Simulation summary

1. TiTaGe2Si2 in F222, No. 22, (110) surface, 4.2 Å film: DFT (PBEsol) workfunction 4.52 eV